Simulation summary

Formula & Functional & Work of interfacial separation [J m-2] & Closest atomic contact across the interface [angstrom] & Interfacial dipole shift [eV] \\
\hline
SiC$_{2}$N$_{4}$(110) (Pn-3m)/BaCu$_{2}$S$_{2}$(100) (Pnma) & r2SCAN+rVV10 & 0.37 & 2.07 & 1.32 \\